Calculated properties

With r²SCAN+rVV10, we obtain for tetragonal RbTlCl₂ [P4/mmm] a net magnetic moment of 0.00 μB per atom.